Relaxed structures from a DFT study of F on C's site at the C core of the basal 90° Shockley partial in SiC (P63mc)

They can include metastable forms and reference structures, such as a clean host or a free molecule. Learned potentials proposed many of the starting structures, and made any amorphous part.

The defect in the dipole's cell (C447FSi448, charge +1), relaxed in r2SCAN:
896
Lattice="19.5304 -20.1947 -1.4829 17.7455 20.1947 1.5496 0 0 12.3107" pbc="T T T"
C 7.03 -2.957 -0.076
Si 5.33 -2.251 -0.078
C 19.101 -17.971 -0.025
Si 20.896 -17.345 -0.02
C 20.982 -15.451 -0.001
C 15.688 -15.426 -0.012
Si 17.461 -14.804 -0.004
Si 22.772 -14.823 0.009
C 17.499 -12.91 0.015
C 22.814 -12.919 0.029
Si 15.736 -12.28 0.014
Si 21.04 -12.286 0.025
C 10.428 -10.412 0.02
C 15.738 -10.4 0.03
C 21.053 -10.391 0.041
Si 13.966 -9.785 0.03
Si 19.274 -9.762 0.039
C 8.651 -7.942 0.005
C 13.946 -7.906 0.046
Si 10.421 -7.35 0.029
C 10.413 -5.488 0.048
C 31.815 -5.318 0.028
Si 6.942 -4.833 -0.027
Si 28.181 -4.575 0.036
C 33.738 -2.812 -0.003
C 28.171 -2.601 0.001
Si 31.969 -2.151 -0.021
Si 26.385 -12.309 0.051
C 26.399 -10.394 0.054
Si 24.619 -9.745 0.051
C 19.253 -7.865 0.055
C 24.617 -7.829 0.064
C 29.974 -7.826 0.052
Si 15.702 -7.265 0.053
Si 21.025 -7.231 0.062
Si 26.401 -7.176 0.066
C 15.649 -5.38 0.074
C 20.971 -5.339 0.081
C 26.385 -5.255 0.079
Si 12.146 -4.821 0.076
Si 17.397 -4.73 0.08
Si 22.74 -4.692 0.091
C 12.085 -2.936 0.12
C 17.273 -2.837 0.1
C 22.621 -2.799 0.119
Si 15.476 -2.223 0.103
Si 20.795 -2.187 0.11
Si 26.226 -2.074 0.13
C 15.207 -0.341 0.116
C 20.572 -0.303 0.128
Si 13.337 0.253 0.135
Si 18.765 0.321 0.113
Si 10.335 -2.378 0.17
Si 24.047 0.371 0.19
C 25.84 -0.219 0.297
C 9.779 -0.566 0.566
C 8.249 -0.558 1.182
C 29.621 -0.195 1.303
C 2.908 -0.317 1.441
Si 4.715 0.3 1.418
Si 31.411 0.385 1.427
Si 18.242 -17.334 1.515
C 23.651 -15.466 1.548
C 18.327 -15.443 1.533
Si 14.831 -14.779 1.53
Si 20.107 -14.812 1.541
C 14.856 -12.896 1.549
Si 13.091 -12.275 1.549
Si 7.767 -7.346 1.54
C 7.781 -5.487 1.524
C 4.439 -2.875 1.467
C 31.001 -2.759 1.531
Si 7.872 -2.392 1.474
Si 2.71 -2.213 1.468
Si 34.671 -2.186 1.531
Si 29.21 -2.051 1.5
C 34.88 -0.293 1.494
Si 36.682 0.332 1.511
C 4.917 2.19 1.462
C 31.585 2.274 1.5
Si 6.747 2.789 1.48
Si 33.359 2.88 1.515
Si 28.164 3.021 1.524
C 6.808 4.689 1.514
C 28.177 4.87 1.54
Si 29.947 5.45 1.539
C 12.206 9.775 1.549
Si 10.429 10.438 1.544
Si 15.776 10.405 1.549
C 15.802 12.308 1.531
C 21.105 12.289 1.537
Si 17.586 12.931 1.529
Si 22.876 12.895 1.539
Si 12.243 12.974 1.529
C 17.648 14.825 1.51
C 22.918 14.775 1.518
Si 14.101 15.484 1.506
Si 19.438 15.454 1.508
C 19.559 17.351 1.481
Si 17.812 17.996 1.479
C 20.151 -12.913 1.56
C 25.485 -12.939 1.585
Si 18.383 -12.285 1.558
Si 23.709 -12.291 1.574
C 13.088 -10.407 1.564
C 18.39 -10.396 1.574
C 23.725 -10.387 1.586
Si 11.314 -9.806 1.56
Si 16.616 -9.769 1.573
Si 21.943 -9.754 1.584
Si 27.291 -9.745 1.596
C 11.303 -7.94 1.567
C 16.592 -7.879 1.589
C 21.93 -7.85 1.599
C 27.297 -7.818 1.601
Si 13.059 -7.304 1.584
Si 18.356 -7.246 1.596
Si 23.709 -7.208 1.605
Si 29.081 -7.17 1.59
C 13.024 -5.428 1.607
C 18.299 -5.357 1.615
C 23.668 -5.31 1.623
C 29.095 -5.236 1.577
Si 9.542 -4.915 1.597
Si 14.759 -4.758 1.616
Si 20.058 -4.714 1.623
Si 30.926 -4.66 1.564
Si 25.448 -4.644 1.628
C 14.653 -2.864 1.644
C 19.934 -2.821 1.644
Si 18.126 -2.203 1.638
C 17.906 -0.318 1.647
Si 16.085 0.304 1.646
C 10.494 2.095 1.65
C 15.925 2.196 1.627
C 21.247 2.23 1.637
C 26.428 2.391 1.636
Si 12.291 2.769 1.632
Si 17.694 2.834 1.625
Si 22.985 2.878 1.64
C 12.23 4.669 1.596
C 17.608 4.723 1.603
C 22.919 4.763 1.607
Si 8.615 5.295 1.568
Si 14.015 5.328 1.595
Si 19.375 5.365 1.601
Si 24.662 5.433 1.594
C 8.633 7.222 1.556
C 13.989 7.235 1.575
C 19.337 7.258 1.58
C 24.642 7.305 1.576
C 29.953 7.32 1.558
Si 12.202 7.862 1.566
Si 17.556 7.878 1.575
Si 22.868 7.898 1.577
Si 28.179 7.922 1.56
C 17.55 9.77 1.555
C 22.858 9.773 1.561
Si 21.09 10.4 1.556
Si 26.398 10.385 1.564
C 9.55 -3.084 1.654
C 25.352 -2.745 1.665
Si 12.873 -2.266 1.666
Si 23.489 -2.156 1.663
C 12.549 -0.385 1.738
C 23.218 -0.278 1.714
Si 21.419 0.339 1.671
Si 10.694 0.204 1.915
Si 26.622 0.545 1.879
Si 7.467 0.211 2.8
Si 28.832 0.548 2.806
C 5.605 -0.356 2.914
C 7.005 -2.982 3.017
Si 5.327 -2.251 2.998
C 32.238 -0.264 2.98
Si 2.061 0.323 2.986
Si 34.036 0.348 3.028
C 7.671 2.111 2.996
C 2.232 2.214 3.002
C 29.006 2.395 3.042
Si 4.041 2.833 3.004
Si 30.765 2.942 3.046
C 14.979 14.84 3.048
Si 16.781 15.465 3.046
C 16.899 17.363 3.023
C 19.1 -17.97 3.054
Si 20.894 -17.344 3.059
C 20.98 -15.45 3.078
C 15.688 -15.426 3.066
Si 17.461 -14.803 3.074
Si 22.77 -14.823 3.087
C 17.499 -12.91 3.093
C 22.813 -12.919 3.108
Si 15.736 -12.28 3.092
Si 21.04 -12.285 3.103
Si 26.386 -12.309 3.129
C 10.429 -10.414 3.097
C 15.738 -10.4 3.107
C 21.053 -10.391 3.118
C 26.4 -10.394 3.132
Si 13.966 -9.785 3.105
Si 19.274 -9.762 3.116
Si 24.619 -9.745 3.129
C 8.649 -7.948 3.083
C 13.946 -7.905 3.119
C 19.254 -7.865 3.132
C 24.617 -7.829 3.141
C 29.974 -7.825 3.13
Si 10.423 -7.361 3.108
Si 15.702 -7.265 3.129
Si 21.026 -7.231 3.139
Si 26.401 -7.176 3.144
C 10.417 -5.511 3.127
C 15.651 -5.38 3.148
C 31.815 -5.318 3.106
Si 6.932 -4.854 3.054
Si 12.145 -4.827 3.148
Si 28.181 -4.575 3.114
C 33.739 -2.812 3.075
C 28.17 -2.601 3.078
Si 31.969 -2.151 3.057
C 34.204 2.238 3.053
Si 9.53 2.704 3.142
C 9.521 4.631 3.12
C 14.932 4.708 3.139
C 20.273 4.738 3.145
C 25.543 4.834 3.134
C 30.81 4.816 3.072
Si 5.921 5.343 3.051
Si 11.316 5.299 3.127
Si 16.708 5.353 3.137
Si 22.029 5.384 3.141
Si 27.299 5.467 3.089
C 11.308 7.219 3.108
C 16.67 7.251 3.117
C 21.995 7.271 3.119
C 27.294 7.329 3.097
Si 9.529 7.868 3.095
Si 14.884 7.872 3.11
Si 20.219 7.885 3.116
Si 25.519 7.915 3.11
C 9.537 9.788 3.084
C 14.882 9.77 3.092
C 20.208 9.769 3.097
C 25.512 9.778 3.104
Si 13.105 10.415 3.086
Si 18.438 10.403 3.091
Si 23.738 10.389 3.099
C 13.128 12.327 3.07
C 18.46 12.3 3.072
C 23.741 12.264 3.082
Si 14.921 12.943 3.067
Si 20.235 12.919 3.072
C 20.292 14.809 3.052
Si 22.071 15.424 3.052
C 20.972 -5.339 3.158
C 26.385 -5.255 3.157
Si 17.4 -4.731 3.156
Si 22.741 -4.692 3.168
C 12.085 -2.94 3.191
C 17.283 -2.838 3.177
C 22.623 -2.798 3.196
Si 10.322 -2.41 3.217
Si 15.492 -2.223 3.179
Si 20.797 -2.187 3.185
Si 26.226 -2.074 3.207
C 15.254 -0.338 3.201
C 20.575 -0.303 3.202
Si 13.433 0.278 3.233
Si 18.77 0.322 3.184
C 13.241 2.168 3.177
C 18.601 2.214 3.167
C 23.864 2.262 3.186
Si 15.018 2.818 3.165
Si 20.355 2.852 3.17
Si 25.567 2.972 3.172
Si 24.045 0.371 3.267
C 25.839 -0.219 3.375
C 9.888 -0.58 3.529
C 8.309 -0.554 4.218
C 29.621 -0.195 4.38
C 4.441 -2.872 4.548
Si 7.892 -2.388 4.532
Si 2.714 -2.212 4.547
C 2.933 -0.316 4.514
Si 4.758 0.297 4.48
Si 31.411 0.385 4.504
C 4.933 2.187 4.532
Si 6.769 2.774 4.54
C 18.002 19.891 4.537
Si 18.241 -17.333 4.593
C 23.654 -15.469 4.622
C 18.326 -15.442 4.611
Si 14.831 -14.779 4.607
Si 20.107 -14.811 4.618
C 14.857 -12.896 4.627
C 20.15 -12.913 4.638
Si 13.091 -12.276 4.627
Si 18.383 -12.285 4.635
C 13.089 -10.409 4.64
Si 11.315 -9.812 4.638
Si 16.616 -9.77 4.649
C 11.307 -7.949 4.645
Si 7.767 -7.351 4.617
C 7.782 -5.493 4.604
Si 30.926 -4.66 4.642
C 31 -2.759 4.609
Si 34.671 -2.186 4.609
Si 29.209 -2.051 4.578
C 34.88 -0.292 4.574
Si 36.681 0.333 4.592
C 31.585 2.274 4.577
Si 33.358 2.88 4.593
Si 28.164 3.021 4.602
C 6.816 4.68 4.586
C 28.176 4.87 4.617
Si 8.621 5.291 4.641
Si 29.947 5.449 4.616
C 8.635 7.22 4.635
C 29.953 7.319 4.635
Si 12.204 7.865 4.644
Si 28.179 7.921 4.637
C 12.206 9.777 4.628
C 17.551 9.771 4.634
C 22.857 9.77 4.64
Si 10.43 10.44 4.622
Si 15.777 10.407 4.628
Si 21.088 10.398 4.634
Si 26.398 10.381 4.642
C 15.802 12.308 4.609
C 21.101 12.285 4.615
Si 17.586 12.931 4.608
Si 22.871 12.888 4.617
Si 12.244 12.974 4.607
C 17.647 14.824 4.589
C 22.909 14.765 4.598
Si 14.102 15.484 4.584
Si 19.437 15.452 4.587
C 19.557 17.35 4.563
Si 17.811 17.995 4.559
C 25.486 -12.942 4.66
Si 23.71 -12.292 4.651
C 18.39 -10.396 4.651
C 23.726 -10.388 4.663
Si 21.943 -9.754 4.661
Si 27.292 -9.744 4.674
C 16.593 -7.88 4.664
C 21.93 -7.85 4.676
C 27.298 -7.818 4.679
Si 13.061 -7.309 4.658
Si 18.358 -7.247 4.673
Si 23.709 -7.208 4.683
Si 29.081 -7.17 4.668
C 13.03 -5.434 4.678
C 18.302 -5.358 4.691
C 23.667 -5.31 4.701
C 29.094 -5.236 4.655
Si 9.545 -4.928 4.664
Si 14.764 -4.761 4.689
Si 20.061 -4.715 4.7
Si 25.448 -4.644 4.706
C 9.559 -3.098 4.721
C 14.665 -2.866 4.716
C 19.941 -2.822 4.721
C 25.352 -2.745 4.743
Si 12.888 -2.268 4.725
Si 18.139 -2.204 4.714
Si 23.488 -2.156 4.741
C 17.931 -0.319 4.724
Si 16.13 0.309 4.722
Si 21.416 0.339 4.749
C 10.513 2.085 4.718
C 15.94 2.2 4.707
C 21.245 2.23 4.715
C 26.428 2.391 4.713
Si 12.31 2.775 4.706
Si 17.704 2.839 4.703
Si 22.984 2.878 4.718
C 12.236 4.672 4.673
C 17.614 4.726 4.681
C 22.918 4.763 4.685
Si 14.022 5.333 4.672
Si 19.379 5.366 4.679
Si 24.661 5.433 4.671
C 13.991 7.238 4.652
C 19.339 7.259 4.658
C 24.642 7.304 4.653
Si 17.558 7.88 4.653
Si 22.868 7.896 4.655
C 12.598 -0.38 4.802
C 23.216 -0.278 4.792
Si 10.728 0.19 4.919
Si 26.622 0.545 4.957
Si 7.511 0.213 5.877
Si 28.831 0.548 5.883
C 5.64 -0.355 5.989
C 19.101 -17.97 6.13
Si 20.897 -17.343 6.134
C 15.687 -15.426 6.144
Si 6.939 -4.844 6.129
C 7.027 -2.965 6.092
Si 5.341 -2.246 6.073
Si 31.968 -2.15 6.135
C 32.237 -0.264 6.058
Si 2.078 0.323 6.06
Si 34.034 0.348 6.106
C 7.687 2.108 6.069
C 2.239 2.214 6.077
C 34.203 2.238 6.131
C 29.006 2.395 6.119
Si 4.05 2.83 6.076
Si 30.765 2.942 6.123
Si 5.924 5.338 6.123
C 13.128 12.327 6.148
Si 14.922 12.943 6.145
C 14.979 14.84 6.127
C 20.293 14.809 6.131
Si 22.071 15.425 6.129
Si 16.781 15.465 6.125
C 16.899 17.363 6.103
C 20.981 -15.45 6.154
Si 17.461 -14.803 6.152
Si 22.772 -14.824 6.163
C 17.499 -12.91 6.171
C 22.814 -12.92 6.184
Si 15.737 -12.28 6.169
Si 21.04 -12.286 6.181
Si 26.387 -12.311 6.205
C 10.429 -10.414 6.176
C 15.739 -10.401 6.185
C 21.053 -10.391 6.196
C 26.4 -10.395 6.209
Si 13.967 -9.788 6.182
Si 19.274 -9.762 6.194
Si 24.619 -9.746 6.206
C 8.65 -7.947 6.163
C 13.948 -7.91 6.194
C 19.253 -7.865 6.21
C 24.617 -7.83 6.219
C 29.974 -7.826 6.207
Si 10.426 -7.369 6.183
Si 15.705 -7.268 6.205
Si 21.025 -7.231 6.218
Si 26.401 -7.176 6.221
C 10.424 -5.518 6.198
C 15.657 -5.384 6.222
C 20.971 -5.339 6.237
C 26.385 -5.255 6.235
C 31.815 -5.318 6.184
Si 12.155 -4.839 6.217
Si 17.405 -4.734 6.232
Si 22.741 -4.692 6.246
Si 28.181 -4.575 6.191
C 33.738 -2.813 6.153
C 28.17 -2.601 6.156
Si 15.511 -2.227 6.248
C 18.601 2.214 6.25
Si 9.539 2.692 6.204
Si 15.031 2.823 6.243
Si 20.355 2.852 6.25
Si 25.567 2.972 6.25
C 9.53 4.62 6.198
C 14.937 4.71 6.217
C 20.273 4.738 6.224
C 25.543 4.834 6.212
C 30.81 4.816 6.15
Si 11.32 5.298 6.202
Si 16.712 5.355 6.216
Si 22.029 5.383 6.22
Si 27.299 5.467 6.167
C 11.309 7.217 6.185
C 16.671 7.252 6.195
C 21.995 7.27 6.198
C 27.294 7.329 6.175
Si 9.53 7.868 6.172
Si 14.885 7.872 6.189
Si 20.219 7.885 6.195
Si 25.519 7.914 6.189
C 9.537 9.789 6.161
C 14.882 9.771 6.17
C 20.208 9.769 6.177
C 25.512 9.777 6.183
Si 13.105 10.416 6.164
Si 18.438 10.404 6.17
Si 23.738 10.387 6.177
C 18.459 12.3 6.151
C 23.741 12.262 6.161
Si 20.235 12.919 6.15
C 12.104 -2.951 6.252
C 17.295 -2.841 6.251
C 22.622 -2.799 6.275
Si 10.346 -2.426 6.255
Si 20.797 -2.188 6.266
Si 26.225 -2.074 6.285
C 15.298 -0.34 6.266
C 20.575 -0.304 6.285
Si 13.509 0.282 6.276
Si 18.771 0.322 6.27
Si 24.044 0.371 6.345
C 13.258 2.17 6.253
C 23.863 2.262 6.263
C 9.934 -0.594 6.546
C 25.839 -0.219 6.453
C 8.371 -0.535 7.317
C 29.621 -0.195 7.458
C 4.455 -2.865 7.626
Si 7.909 -2.365 7.61
Si 2.723 -2.21 7.624
C 2.95 -0.315 7.592
C 34.881 -0.292 7.649
Si 4.783 0.298 7.559
Si 31.41 0.385 7.582
C 4.939 2.187 7.606
Si 6.77 2.774 7.612
C 19.562 17.352 7.642
Si 17.814 17.996 7.637
C 18.012 19.892 7.613
Si 18.242 -17.333 7.669
C 23.654 -15.469 7.698
C 18.327 -15.442 7.688
Si 14.831 -14.779 7.685
Si 20.108 -14.812 7.695
C 14.856 -12.896 7.705
C 20.151 -12.913 7.715
C 25.487 -12.943 7.737
Si 13.091 -12.275 7.705
Si 18.383 -12.285 7.713
Si 23.71 -12.292 7.728
C 13.089 -10.407 7.719
C 18.39 -10.396 7.729
C 23.726 -10.388 7.741
Si 11.315 -9.809 7.718
Si 16.616 -9.77 7.728
Si 21.943 -9.754 7.739
C 11.306 -7.943 7.727
C 16.592 -7.88 7.744
Si 7.766 -7.346 7.696
Si 13.066 -7.317 7.734
Si 29.081 -7.17 7.745
C 7.782 -5.483 7.684
C 13.041 -5.445 7.748
C 29.094 -5.236 7.732
Si 9.546 -4.945 7.725
Si 30.926 -4.66 7.72
C 31 -2.759 7.687
Si 34.671 -2.186 7.686
Si 29.209 -2.051 7.656
Si 10.954 0.21 7.749
Si 36.682 0.333 7.665
C 31.584 2.274 7.655
Si 33.358 2.88 7.671
Si 28.164 3.021 7.68
C 6.817 4.68 7.659
C 28.176 4.87 7.695
Si 8.621 5.291 7.713
Si 24.662 5.433 7.75
Si 29.947 5.449 7.694
C 8.635 7.219 7.709
C 13.99 7.236 7.73
C 19.338 7.258 7.737
C 24.642 7.304 7.732
C 29.953 7.32 7.713
Si 12.203 7.863 7.722
Si 17.557 7.879 7.732
Si 22.868 7.896 7.734
Si 28.179 7.921 7.716
C 12.206 9.775 7.705
C 17.551 9.77 7.713
C 22.857 9.77 7.719
Si 10.43 10.439 7.699
Si 15.776 10.406 7.707
Si 21.089 10.399 7.713
Si 26.397 10.381 7.721
C 15.802 12.308 7.688
C 21.103 12.287 7.693
Si 17.587 12.932 7.686
Si 22.874 12.892 7.694
Si 12.243 12.974 7.685
C 17.649 14.825 7.668
C 22.915 14.772 7.675
Si 14.101 15.484 7.662
Si 19.439 15.454 7.666
Si 27.292 -9.746 7.751
C 21.93 -7.851 7.754
C 27.297 -7.819 7.757
Si 18.357 -7.246 7.752
Si 23.709 -7.209 7.761
C 18.3 -5.358 7.771
C 23.667 -5.31 7.779
Si 14.776 -4.768 7.763
Si 20.059 -4.715 7.779
Si 25.447 -4.644 7.784
C 9.571 -3.105 7.765
C 14.686 -2.874 7.785
C 19.938 -2.822 7.802
C 25.352 -2.745 7.821
Si 12.925 -2.291 7.775
Si 18.133 -2.205 7.798
Si 23.488 -2.156 7.819
C 12.691 -0.393 7.818
C 17.92 -0.32 7.812
Si 16.111 0.305 7.819
Si 21.417 0.339 7.829
C 10.535 2.046 7.803
C 15.932 2.197 7.793
C 21.246 2.23 7.794
C 26.428 2.391 7.791
Si 12.331 2.779 7.79
Si 17.699 2.836 7.786
Si 22.985 2.878 7.796
C 12.236 4.668 7.75
C 17.611 4.724 7.761
C 22.918 4.763 7.763
Si 14.023 5.331 7.751
Si 19.377 5.365 7.759
C 23.216 -0.278 7.871
Si 26.622 0.545 8.035
Si 7.556 0.235 9.027
Si 28.831 0.548 8.961
F 10.409 -0.8 9.114
C 5.663 -0.348 9.08
C 32.238 -0.264 9.135
Si 2.072 0.324 9.129
C 7.679 2.128 9.143
Si 4.05 2.831 9.15
C 19.102 -17.97 9.206
Si 20.897 -17.344 9.21
C 20.982 -15.451 9.231
C 15.688 -15.426 9.221
Si 17.461 -14.803 9.229
Si 22.772 -14.824 9.24
C 17.499 -12.91 9.248
Si 15.737 -12.28 9.247
C 8.653 -7.94 9.239
Si 6.955 -4.816 9.215
C 7.057 -2.919 9.182
C 33.738 -2.812 9.23
C 28.17 -2.601 9.234
Si 5.352 -2.237 9.155
Si 31.969 -2.15 9.213
Si 34.035 0.348 9.182
C 2.239 2.215 9.151
C 34.204 2.238 9.208
C 29.006 2.395 9.197
Si 30.765 2.942 9.201
C 30.81 4.816 9.228
Si 5.925 5.338 9.198
Si 27.299 5.467 9.245
Si 9.53 7.866 9.248
C 9.537 9.787 9.238
C 14.881 9.767 9.249
Si 13.105 10.414 9.242
Si 18.439 10.404 9.249
C 13.128 12.326 9.226
C 18.462 12.301 9.229
C 23.742 12.266 9.238
Si 14.921 12.943 9.223
Si 20.238 12.922 9.228
C 14.979 14.84 9.204
C 20.299 14.812 9.209
Si 22.079 15.431 9.208
Si 16.781 15.465 9.202
C 16.899 17.363 9.179
C 22.814 -12.92 9.262
Si 21.041 -12.286 9.258
Si 26.387 -12.312 9.282
C 10.429 -10.412 9.254
C 15.738 -10.4 9.263
C 21.053 -10.391 9.274
C 26.4 -10.396 9.287
Si 13.966 -9.786 9.262
Si 19.274 -9.762 9.272
Si 24.619 -9.746 9.284
C 13.946 -7.906 9.277
C 19.253 -7.865 9.289
C 24.617 -7.83 9.297
C 29.974 -7.827 9.285
Si 10.425 -7.356 9.266
Si 15.703 -7.267 9.286
Si 21.025 -7.231 9.296
Si 26.401 -7.176 9.299
C 10.426 -5.49 9.281
C 15.652 -5.382 9.306
C 20.971 -5.339 9.315
C 26.385 -5.256 9.312
C 31.815 -5.318 9.262
Si 12.186 -4.867 9.292
Si 17.4 -4.732 9.313
Si 22.74 -4.692 9.324
Si 28.181 -4.575 9.269
C 12.155 -2.985 9.312
C 17.281 -2.839 9.335
Si 10.416 -2.639 9.281
Si 15.489 -2.228 9.342
Si 20.795 -2.187 9.345
C 13.229 2.151 9.343
C 18.601 2.213 9.329
C 23.864 2.262 9.341
Si 9.517 2.696 9.283
Si 15.013 2.808 9.33
Si 20.354 2.851 9.328
Si 25.568 2.972 9.328
C 9.526 4.62 9.261
C 14.926 4.699 9.296
C 20.272 4.738 9.302
C 25.543 4.834 9.289
Si 11.315 5.291 9.282
Si 16.704 5.349 9.295
Si 22.028 5.383 9.298
C 11.308 7.213 9.262
C 16.667 7.247 9.273
C 21.995 7.271 9.277
C 27.294 7.329 9.254
Si 14.881 7.867 9.268
Si 20.219 7.885 9.273
Si 25.519 7.915 9.267
C 20.209 9.771 9.255
C 25.512 9.779 9.262
Si 23.738 10.39 9.255
C 22.622 -2.799 9.353
Si 26.226 -2.074 9.363
C 15.243 -0.344 9.365
C 20.573 -0.304 9.364
Si 13.405 0.259 9.412
Si 18.768 0.321 9.351
Si 24.046 0.371 9.423
C 25.839 -0.219 9.53
C 29.621 -0.195 10.536
C 8.293 -0.405 10.602
Si 4.747 0.3 10.63
Si 18.243 -17.334 10.747
C 4.448 -2.866 10.697
Si 7.924 -2.286 10.717
Si 2.716 -2.211 10.697
Si 29.21 -2.051 10.733
C 2.928 -0.315 10.66
C 34.881 -0.292 10.726
Si 36.682 0.333 10.742
Si 31.411 0.385 10.66
C 4.931 2.188 10.684
C 31.585 2.274 10.733
Si 6.761 2.78 10.701
Si 33.358 2.88 10.748
C 6.814 4.682 10.739
C 17.649 14.825 10.744
Si 14.101 15.484 10.739
Si 19.439 15.454 10.742
C 19.561 17.352 10.715
Si 17.814 17.996 10.712
C 18.009 19.892 10.686
C 23.653 -15.468 10.777
C 18.327 -15.443 10.766
Si 14.831 -14.779 10.763
Si 20.108 -14.812 10.773
C 14.856 -12.895 10.783
C 20.151 -12.914 10.793
C 25.487 -12.941 10.815
Si 13.091 -12.274 10.783
Si 18.383 -12.285 10.791
Si 23.71 -12.292 10.806
C 13.088 -10.406 10.798
C 18.39 -10.396 10.807
C 23.726 -10.388 10.819
Si 11.314 -9.807 10.796
Si 16.616 -9.769 10.806
Si 21.943 -9.754 10.817
Si 27.291 -9.746 10.829
C 11.304 -7.94 10.805
C 16.592 -7.879 10.823
C 21.93 -7.85 10.832
C 27.297 -7.819 10.834
Si 7.776 -7.334 10.773
Si 13.062 -7.311 10.821
Si 18.356 -7.246 10.83
Si 23.709 -7.209 10.838
Si 29.081 -7.17 10.823
C 7.8 -5.463 10.759
C 13.029 -5.436 10.846
C 18.299 -5.357 10.85
C 29.094 -5.236 10.81
Si 9.557 -4.888 10.826
Si 14.763 -4.761 10.85
Si 30.926 -4.66 10.797
C 9.609 -2.993 10.849
C 31 -2.759 10.764
Si 34.671 -2.186 10.763
Si 28.164 3.021 10.757
C 12.209 4.637 10.829
C 17.608 4.722 10.838
C 22.919 4.763 10.841
C 28.177 4.87 10.773
Si 8.619 5.288 10.791
Si 14.004 5.312 10.83
Si 19.375 5.364 10.836
Si 24.662 5.433 10.827
Si 29.947 5.45 10.772
C 8.635 7.216 10.786
C 13.983 7.225 10.808
C 19.336 7.258 10.814
C 24.642 7.305 10.81
C 29.953 7.32 10.791
Si 12.2 7.86 10.8
Si 17.556 7.877 10.809
Si 22.868 7.898 10.812
Si 28.179 7.922 10.794
C 12.205 9.773 10.783
C 17.55 9.769 10.79
C 22.859 9.773 10.797
Si 10.429 10.438 10.777
Si 15.776 10.405 10.784
Si 21.092 10.402 10.79
Si 26.399 10.385 10.798
C 15.802 12.308 10.765
C 21.109 12.293 10.771
Si 17.587 12.932 10.763
Si 22.88 12.901 10.772
Si 12.243 12.974 10.762
C 22.929 14.786 10.754
C 23.667 -5.31 10.857
Si 20.058 -4.715 10.857
Si 25.448 -4.644 10.862
C 14.648 -2.87 10.874
C 19.934 -2.822 10.88
C 25.352 -2.745 10.899
Si 12.862 -2.269 10.892
Si 18.127 -2.204 10.877
Si 23.488 -2.156 10.897
C 12.455 -0.427 10.924
C 17.91 -0.319 10.889
C 23.217 -0.278 10.948
Si 16.092 0.301 10.896
Si 21.417 0.339 10.907
C 10.401 2.046 10.861
C 15.929 2.193 10.869
C 21.246 2.23 10.872
C 26.428 2.391 10.869
Si 12.258 2.719 10.866
Si 17.695 2.833 10.863
Si 22.985 2.878 10.874
Si 26.622 0.545 11.112
Si 10.131 0.185 11.191
Si 28.832 0.548 12.039
Si 7.348 0.236 12.108
C 5.547 -0.352 12.174
C 32.238 -0.264 12.213
Si 2.066 0.322 12.21
C 2.236 2.213 12.23
Si 4.045 2.831 12.232
Si 34.036 0.348 12.26
C 7.632 2.123 12.257
C 34.204 2.238 12.286
C 29.006 2.395 12.275
Si 30.766 2.942 12.279
C 30.81 4.816 12.306
Si 5.923 5.341 12.28
Si 27.299 5.467 12.322
C 11.306 7.212 12.34
C 16.666 7.246 12.35
C 27.294 7.329 12.331
Si 9.528 7.865 12.327
Si 14.88 7.867 12.343
Si 20.218 7.885 12.35
Si 25.519 7.916 12.344
C 9.536 9.786 12.316
C 14.881 9.767 12.324
C 20.209 9.771 12.331
C 25.513 9.78 12.338
Si 13.104 10.414 12.319
Si 18.439 10.404 12.325
Si 23.741 10.395 12.332
C 13.128 12.326 12.303
C 18.462 12.301 12.305
C 23.749 12.275 12.315
Si 14.921 12.943 12.3
Si 20.238 12.922 12.305
C 14.979 14.84 12.281
C 20.297 14.812 12.285
Si 22.076 15.432 12.283
Si 16.781 15.465 12.279
C 16.899 17.363 12.255
C 13.21 2.149 12.407
C 18.601 2.213 12.404
C 23.865 2.262 12.419
Si 9.49 2.706 12.392
Si 14.998 2.803 12.397
Si 20.354 2.851 12.404
Si 25.568 2.972 12.405
C 9.513 4.627 12.353
C 14.922 4.696 12.372
C 20.272 4.738 12.379
C 25.543 4.834 12.367
Si 11.311 5.289 12.361
Si 16.701 5.347 12.37
Si 22.028 5.383 12.375
C 21.994 7.271 12.353
C 18.005 19.891 13.764
